Crystal	Space group	Method	Interband ε2 averaged over 800–2500 nm
Cu1 Fe1 Zr2	P4/mmm, No. 123	r2SCAN	42
Al1 Nb1 Pd5	P4/mmm, No. 123	r2SCAN	26
Ta3FeB7	Cmcm	r2SCAN	58
Au1 Ni1 Zn1	I4mm, No. 107	r2SCAN	31